We ran r2SCAN on ZrNiCu (space group I4mm) and found that its B_0 is 150 GPa.
We ran r2SCAN+rVV10 on NpSn2Cl8 (space group C2/m) and found that its V_zz(Sn) is -9.08 ×10²¹ V/m² and its Sn quadrupolar asymmetry parameter η_Q is 0.88.
We ran r2SCAN+rVV10 on Sr₃ZnAl (space group Cmcm) and found that its R(450 nm) is 56 %, its R(550 nm) is 53 %, its R(633 nm) is 63 % and its R(650 nm) is 64 %.
We ran r2SCAN on Ba₂Pd₁₂As₇ (space group P-3) and found that its ρλ product along the least favorable axis is 29.0 ×10⁻¹⁶ Ω m².
When Ti₅Ni₆Zn (space group Immm) is calculated with r2SCAN, the number of electrons in occupied 3d states per Ti atom is 3.0, the band center ε_3d − E_F of occupied Ti states is -2.44 eV, the number of electrons in occupied 3d states per Ni atom is 8.8, the band center ε_3d − E_F of occupied Ni states is -2.51 eV, the number of electrons in occupied 3d states per Zn atom is 9.9 and the band center ε_3d − E_F of occupied Zn states is -7.26 eV.
We ran r2SCAN on LaSc₂Ni₉ (space group R-3m) and found that its ρλ product along the least favorable axis is 19.6 ×10⁻¹⁶ Ω m² and its current spin polarisation P is 11 %.
We ran r2SCAN on ordered Mg₁.₅Zn₄.₅Cu (space group Immm) and found that its ε_2 at 0.5 eV excluding the intraband (Drude) term is 154, its ε_2 at 0.75 eV excluding the intraband (Drude) term is 99, its ε_2 at 1 eV excluding the intraband (Drude) term is 66, its ε_2 at 1.25 eV excluding the intraband (Drude) term is 34, its ε_2 at 1.5 eV excluding the intraband (Drude) term is 24 and its ε_2 at 2 eV excluding the intraband (Drude) term is 14.
When La₉Sb₅O₅ (space group P4/n) is calculated with r2SCAN+rVV10, the density of states at the Fermi level is 0.34 per eV per atom.
We ran r2SCAN on Ta₂Ru₅B₂P (space group P4/mbm) and found that its ε_2 at 3 eV excluding the intraband (Drude) term is 24 and its ε_2 at 5 eV excluding the intraband (Drude) term is 17.
When KDyMo₂O₈ (space group Pbcn) is calculated with r2SCAN, the electron density-of-states effective mass is 3.7 m_0, the conduction-band effective DOS at 300 K is 1.8e+20 cm⁻³, the ΔE to next CB is 0.00 eV, the valence-band hole effective mass is 3.8 m_0, the density of states effective mass of holes is 7.1 m_0 and the 300 K effective density of valence-band states N_V is 4.7e+20 cm⁻³.
When Mo₃Te₄Se₂ (space group P3m1) is calculated with r2SCAN+rVV10 shifted to the HSE06 gap, the n_⊥c (λ = 589 nm) is 4.97 and the index of refraction for c-polarized light (589 nm) is 3.86.
We ran r2SCAN on Hf2ZrSn (space group Cmcm) and found that its density of states at the Fermi level is 0.50 per eV per atom.
When LaZnGe (space group P63/mmc) is calculated with r2SCAN, the elastic stiffness constant C11 is 172 GPa, the elastic stiffness constant C12 is 43.2 GPa, the elastic stiffness constant C13 is 38.3 GPa, the elastic stiffness constant C33 is 123 GPa and the elastic stiffness constant C44 is 56.8 GPa.
When Ba₂SnSbO₆ (space group Fm-3m) is calculated with r2SCAN, the nearest-neighbour bond length d(Sb–O) is 2.08 Å, the nearest-neighbour bond length d(Sn–O) is 2.11 Å and the nearest-neighbour bond length d(Ba–O) is 2.96 Å.
We ran r2SCAN on Y₁₂Co₆Pd (space group Im-3) and found that its B_0 is 52 GPa.
When BaAgSb (space group R3m) is calculated with r2SCAN+rVV10 shifted to the HSE06 gap, the n(0) is 3.45, the high-frequency dielectric constant is 11.9, the RI at 589 nm is 3.84, the Δn (long-wavelength limit) is 0.494, the Δn(589 nm) is 0.422 and the optical absorption edge at 1 μm⁻¹ (direct transitions only) is 1.04 eV.